DFT results

Crystal  Space group  Case  Theory  d(Ta–Al) of the most stretched bond at tensile strain ε = 0% [Å]  d(Ta–Al) of the most stretched bond at tensile strain ε = 1% [Å]  d(Ta–Al) of the most stretched bond at tensile strain ε = 2.5% [Å]  d(Ta–Al) of the most stretched bond at tensile strain ε = 5% [Å]  d(Ta–Al) of the most stretched bond at tensile strain ε = 7.5% [Å]  d(Ta–Al) of the most stretched bond at tensile strain ε = 10% [Å]
TaAl3  I4/mmm  D022 structure, in tension along [110], other stresses relaxed  r²SCAN  2.710  2.737  2.778  2.846  2.914  2.981